Simulation summary

crystal; space group; case; method; lowest optical phonon at the zone centre (negative if imaginary) [cm⁻¹]
BaSrIrGa; R3m; -; DFT (PBEsol); 56.91
AgMn2InTe4; I-42m; -0.75% biaxial strain in the (001) plane; r2SCAN meta-GGA; 37.40